Calculated properties

Formula & Case & Theory & Remark & In-plane stress along the cell's 5.15 Å edge (of the equally strained bulk crystal, positive if tensile) [GPa] & In-plane stress perpendicular to the cell's 5.15 Å edge (of the equally strained bulk crystal, positive if tensile) [GPa] & In-plane shear stress magnitude along the cell's 5.15 Å edge (of the equally strained bulk crystal) [GPa] \\
\hline
slab model of the orthorhombic Pca21 HfO$_2$ (011) surface (free-standing, 8 cation layers) & biaxially strained by -1.5%, bare surfaces, polar axis [001], surface polarity assigned as cut & r²SCAN+rVV10 & not checked against measurements & -7.04 & -5.90 & 0.01 \\